DFT results

Formula & Case & Method & Remark & E(+2/+1) − E$_V$ in terms of the 4H-SiC valence band edge [eV] & E(+1/0) − E$_V$ in terms of the 4H-SiC valence band edge [eV] \\
\hline
V_O defect in the vicinity of the polar-face 4H-SiC/nitrided SiO$_2$ interface & 1.5 Å into the amorphous SiO2 from interface 2, the C face, (000-1), of 4H-SiC against nitrided SiO2, at a site bonded to 2 Si & TASK & one site in one model; a metastable level in HSE06; the same calculation in HSE06 missed its lab check & 0.41 & 0.32 \\